Computed values

According to hybrid DFT (HSE06), the vacancy–vacancy complex (Vac_Zn–Vac_Zn) in ZnO (remark: the host may rearrange around v_Zn–v_Zn(-1)) has a magnetic moment (q = -1) of 1 μ_B.
At the hybrid DFT (HSE06) level, the Ti–La complex (Ti_Hf–La_Zr) in monoclinic ordered Hf0.5Zr0.5O2 (Pc) (ordered alloy structure) shows a magnetic moment (q = 0) of 1 μ_B, a magnetic moment (q = -1) of 0 μ_B, a magnetic moment (q = -2) of 1 μ_B and a magnetic moment (q = -3) of 2 μ_B.